Calculated properties

Ga2In2PSb3 (space group Amm2) was studied in DFT (PBEsol), where its energy of mixing from Ga4PSb3 and In4PSb3 in the Amm2 structure equals 15.46 meV/atom.